LDA gives CuCl2 [No. 14] (remark: doubtful: it relaxed to a cell whose proportions differ from the given one's by over 8%) an E_form of -0.69 eV atom⁻¹. Experiment gives CuCl2 (C2/m) a formation enthalpy of -220.1 kJ/mol (298 K).
HSE06@PBE gives Hf3Si3N8 [No. 146] a calculated band gap E_g of 4.09 eV.